Computed values

[HSE06-D3//r2SCAN+rVV10] SiCl4 adsorbate on a bare m-ZrO2(001) slab, molecularly adsorbed at 0.93 per nm² (remark: not checked against measurements; the surface is metastable, as it has a lower form; at best metastable, as a reacted form is lower in r2SCAN+rVV10): E_slab+ads − E_slab − E_ads,free = -2.05 eV
[r²SCAN] Rh (space group Fm-3m), (111)[11-2] shear at a constant hydrostatic pressure of 8 GPa, other stress components relaxed, stress and strain relative to the hydrostatic state: relative volume change at 1.4% shear strain = 0.0 %, relative volume change at 3.5% shear strain = 0.1 %, relative volume change at 7% shear strain = 0.2 %, relative volume change at 10.5% shear strain = 0.5 %, relative volume change at 12.2% shear strain = 0.6 %, relative volume change at 14% shear strain = 0.8 %
[r2SCAN+rVV10] rutile TiO2 with 1 Mg for Ti and 1 O vacancy in 8 formula units, lowest arrangement found, (110) film clamped to the lattice of SnO2, space group P1, the ideal rutile cell's axes a ≤ b (remark: not checked against measurements; for one orientation of the dopants): a = 4.585 Å, cell length b = 4.603 Å, lattice parameter c = 3.201 Å, volume per formula unit = 33.76 Å3, max. cell-angle deviation from 90° = 2.3 degrees
[r2SCAN with HSE06 band edges] MgO, substitutional arsenic on the oxygen site (As_O) (remark: this method missed its lab check on levels): ZPL (h⁺ capture at q = -1) = 3.52 eV, Franck–Condon shift for hole capture at charge -1 = 0.98 eV, mean phonon energy Eph for capture of a hole by the -1 charge state = 70 meV, lower bound on the HR factor for hole capture at charge -1 = 13.9, classical nonradiative hole-trapping barrier (defect charge -1 before capture) = 1.65 eV, emission FWHM at 300 K for hole capture in charge state -1 = 0.66 eV
[HSE06] alpha-quartz SiO2 (space group P3221), carbon-oxygen pair (C_Si–O_i), ground-state configuration in each charge state (remark: not checked against measurements): (+/0) thermodynamic transition level above the valence band edge = 1.75 eV, pressure coefficient of ε(+1/0) − EV = -1 meV/GPa, d(EC − ET)/dp, +1/0 level = 106 meV/GPa
[r2SCAN on r2SCAN+rVV10 geometries] amorphous InGaZnO4 with 6.9 OH groups/nm², N atom (in C11H24N3Zr; bonded to 2 C and Zr) of reacted ZrCp(NMe2)3 (turned into C11H24N3Zr (with H from the slab, on Ga and O)), at a coverage of 0.86/nm² (remark: one small patch, and a learned potential made the glass; the surface is metastable, as it has a lower form; other products may be lower): atoms-in-molecules (AIM) charge on N in the ground state = -1.26 e, Bader charge on N in the core-hole state, including the charge of the hole = -1.20 e, Bader electron gain ΔN of the adsorbate in response to core ionization (overestimates the transferred charge) = 0.16
[LDA] perovskite phase of BiScO3, R3c, stress-free, axes apc ≤ bpc ≤ cpc (remark: not checked against measurements): mean metal–anion–metal bridging angle between octahedra = 148.5 degrees, max. cell-angle deviation from 90° = 0.6 degrees
[scalar-relativistic r2SCAN] isolated Ne⁰–Se⁰ atom pair, unrestricted formalism, lowest electronic state obtained: expectation value of S² at a separation of 1 Å = 0.00, expectation value of S² at a separation of 1.1 Å = 0.00, expectation value of S² at a separation of 1.2 Å = 0.00, expectation value of S² at a separation of 1.3 Å = 0.00, expectation value of S² at a separation of 1.4 Å = 0.00, expectation value of S² at a separation of 1.5 Å = 0.00
[r²SCAN] D513 Ni2Al3(11-20) / 7 atomic planes of Ta-terminated rock-salt TaN(111) / D513 Ni2Al3(11-20) junction, bottom-up layer order, 4:16:4 surface-cell ratio, up to 2.1% applied strain, close-packed rows parallel (remark: an idealized interface): net Bader charge per unit area on the bottom Ni2Al3 layer = -1.1 e/nm², net sheet charge density of the TaN (Bader partitioning) = 2.2 e/nm², net Bader charge per unit area on the top Ni2Al3 = -1.1 e/nm²
[harmonic transition-state theory on r2SCAN+rVV10//rev-vdW-DF2] *CH2CH + *O → *C2H2 + *OH on Ru(0001) (remark: the same calculation in rev-vdW-DF2 missed its lab check on barriers): log10 of the site-normalized forward rate constant in s⁻¹ at unit coverages, 200 °C = -1.3, log10 of the site-normalized forward rate constant in s⁻¹ at unit coverages, 300 °C = 1.2, log10 of the site-normalized forward rate constant in s⁻¹ at unit coverages, 400 °C = 3.0, lg(k_rev/s⁻¹) at 300 °C, site-normalised, unit coverages = 2.5
[transition-state theory on r2SCAN+rVV10] 4H-SiC(0001), with one H on each top Si atom, etch step (*C)3SiH + CH3(g) → (*C)3Si• + CH4(g) (CH3• taking H), 0.98 nm² cell (remark: this method missed its lab check on barriers; on the hexagonally stacked one of this polytype's two terraces; semilocal DFT tends to lower or remove radicals' barriers): base-10 logarithm of the reaction rate in s⁻¹ per unoccupied site, starting from the gaseous reactant at 1 Torr and 25 °C = 3.0, base-10 logarithm of the reaction rate in s⁻¹ per unoccupied site, starting from the gaseous reactant at 1 Torr and 250 °C = 3.6, base-10 logarithm of the reaction rate in s⁻¹ per unoccupied site, starting from the gaseous reactant at 1 Torr and 600 °C = 4.1
[rev-vdW-DF2] PF3 adsorbed on the Co (0001) facet (remark: this method missed its lab check): chemisorption or physisorption energy (negative if bound) = -1.50 eV, ΔE_form with HF, PH3 and H2 gases as the energy reference = -2.90 eV
[detailed balance with unit sticking on rev-vdW-DF2] cod adsorbed on Al-terminated θ-CuAl2(001), cod: 1,5-cyclooctadiene (remark: this method missed its lab check on binding energies): log10(k_des/s⁻¹) at 200 °C = 4.4, log10(k_des/s⁻¹) at 300 °C = 6.8, log10(k_des/s⁻¹) at 400 °C = 8.3
[CCSD(T)//ωB97X-D3(BJ)] the gas-phase dissociation SbCl3(OH2) → SbCl3 + H2O (remark: not checked against measurements): BDE at 0 K = 0.26 eV
[B2GP-PLYP-D3(BJ)//ωB97X-D3(BJ)] gaseous IrOI⁻, doublet, anion of: iodooxoiridium (remark: a ground state's spin is unsure; spin-contaminated): change in electronic energy from doublet to quartet = 0.06 eV
[transition-state theory on HSE06-D3(BJ)//r2SCAN+rVV10] otherwise bare Si(001)-(2×1) with one P atom immediately beneath the site, reaction SiH3* → SiH2* + H* (decomposition of an adsorbed fragment; the group's H moves to a surface Si atom that is three or more bonds from its site, and its Si atom bonds to a surface Si atom that is two bonds from its site) at the two atoms of one dimer (Si-SiH3 and Si-H), surface cell area 2.36 nm² (remark: r2SCAN+rVV10 missed its lab check on barriers; a bare dimer is flat rather than buckled in some state; a lower path may exist; its electronic state is in doubt): common logarithm of the reaction rate constant over the barrier (s⁻¹) at T = 400 °C = 5.9, common logarithm of the reaction rate constant over the barrier (s⁻¹) at T = 600 °C = 7.4, common logarithm of the reaction rate constant over the barrier (s⁻¹) at T = 800 °C = 8.4, common logarithm of the reaction rate constant over the barrier (s⁻¹) at T = 1000 °C = 9.1
[PBEsol] Mo (space group Im-3m), atomic hydrogen adsorbed on the (110) surface, unreconstructed vicinal (5 4 -1) face with terraces 11.5 Å across, ledges along [1-11] decorated with one H per 8.1 Å, each binding to 2 Mo of the edge row: vertical position with respect to the bulk-terminated step edge (positive upward) = 1.06 Å, signed horizontal distance from the ideal, unrelaxed step edge (downhill positive) = 0.48 Å, shortest hydrogen-molybdenum distance = 1.88 Å
[LAK + Boltzmann transport with a constant mean free path] PbAl5Ba5 (space group P-6m2), at the r2SCAN equilibrium geometry (remark: not checked against measurements): orbital magnetoresistance with the field perpendicular to the current (three-axis average, field × mean free path = 100 T nm) = 1.0 %, orbital magnetoresistance with the field perpendicular to the current (three-axis average, field × mean free path = 1000 T nm) = 28 %, longitudinal Lorentz-force magnetoresistance Δρ/ρ0 (three-axis mean, B × mean free path = 100 T nm) = 0.18 %, longitudinal Lorentz-force magnetoresistance Δρ/ρ0 (three-axis mean, B × mean free path = 1000 T nm) = 3.1 %
[ωB97M-V//ωB97X-D3(BJ)] the gas-phase dissociative ionization e⁻ + InMe2(NH3) → InMe2⁺ + NH3 + 2 e⁻ (remark: not checked against measurements): thermodynamic threshold energy at 0 K = 6.32 eV
[r2SCAN+rVV10] Sn single atom on freestanding 1H-MoS2 (monolayer) with a 21.8° tilt grain boundary of 5-7 dislocation cores and S-S bonds (remark: this method missed its lab check): maximum binding energy over all sites, relative to the free atom (positive = bound) = 2.57 eV, formation energy at the most stable site, referenced to bulk Sn = 0.82 eV, energy change from an adatom on the pristine sheet to the most stable site = -1.38 eV
[PBEsol ΔSCF on r2SCAN+rVV10 geometries] clean (100) surface of silicon with p(2×2) ordering of buckled dimers, Si atom (bonded to 4 O) of intact adsorbed Si(OEt)4, at a coverage of 0.85/nm² (remark: not checked against measurements; at best metastable, as a reacted form is lower): core-level Si 2p3/2 binding-energy shift (relative to Si bonded to 4 O in gaseous Si(OEt)4) = 0.78 eV
[CCSD(T)//ωB97X-D3(BJ)] MoCl2⁺ + F + 2e⁻ channel in electron ionization of gaseous MoFCl2 (remark: not checked against measurements): thermodynamic threshold energy at 0 K = 13.83 eV
[r2SCAN+rVV10] Si4O5N2 with an amorphous structure, one H2O molecule, guest stationary in the most stable position of one cell, its centre 2.66 Å from the nearest atom of the empty glass, nearest guest–host pair H–O at 2.11 Å (remark: a learned potential made the glass; for the intact gas, which may also react with the glass): 7th highest harmonic frequency of the guest (host atoms fixed) = 200 cm-1, 8th highest harmonic frequency of the guest (host atoms fixed) = 170 cm-1, 9th highest harmonic frequency of the guest (host atoms fixed) = 150 cm-1
[r2SCAN ΔSCF on r2SCAN+rVV10 geometries] bare Ir(111), C atom (bonded to 3 H and Ga; C-Ga 2.00 Å) of intact adsorbed GaMe3, coverage 0.98 per nm² (remark: its lab check passed, but had no case like this; at best metastable, as a reacted form is lower): Fermi-referenced C 1s XPS binding energy calibrated to a single measured peak = 283.15 eV